Computed values

With r²SCAN, we obtain for Ag_In (11-fold site) in In3Pd2 in P-3m1 (1 out of 27) a mean dopant–neighbour distance over the 11 closest atoms of 2.987 Å and an atomic volume change ΔΩ/Ω_0 of -0.279 %.
With HSE, we obtain for ZnAcAsO (101) in P4/nmm (11.3 Å thick film) a calculated E_g^dir of 1.556 eV.
With GGA-PBEsol, we obtain for the (001) surface of CuGaOS in P21/c (8.8 Å film) an ionization energy of 5.21 eV.
Calculations on NiCo3Ir in Cm with GAM yield a calculated energy gap of 0.00 eV.